monoclinic HfO2 (space group P21/c), interstitial Ag, net spin 1 μB at charge +2 and 0 μB at charge +1 by DD-r2SCAN (remark: such values missed their lab check) → relaxation energy in charge state +2, from the equilibrium geometry of charge state +1 1.46 eV, relaxation energy in charge state +1, from the equilibrium geometry of charge state +2 1.53 eV
α-quartz SiO2 (space group P3221), Ir on Si's site, net spin 0 μB at charge +1 and 1 μB at charge 0, in a metastable form at charge 0 by DFT-r2SCAN (remark: such values missed their lab check) → relaxation energy in charge state +1, from the equilibrium geometry of charge state 0 1.12 eV, electron–phonon coupling strength (Huang–Rhys factor) in charge state +1, from the geometry of charge state 0 40, energy of the effective phonon mode at charge +1, 1D configuration coordinate for the +1/0 transition 21 meV, relaxation energy in charge state 0, from the equilibrium geometry of charge state +1 1.37 eV, electron–phonon coupling strength (Huang–Rhys factor) in charge state 0, from the geometry of charge state +1 42, energy of the effective phonon mode at charge 0, 1D configuration coordinate for the +1/0 transition 27 meV
beta-Si3N4 (space group P63/m), interstitial C, net spin 1 μB at charge +1 and 2 μB at charge 0, in a metastable form at charge 0 by DFT-r2SCAN (remark: from an extrapolated curve; such values missed their lab check) → relaxation energy in charge state 0, from the equilibrium geometry of charge state +1 2.93 eV, electron–phonon coupling strength (Huang–Rhys factor) in charge state 0, from the geometry of charge state +1 61